DFT results

According to r²SCAN+rVV10, Rb2LaPaS4 (P2/m) has a net spin moment of 0.00 Bohr magnetons per atom.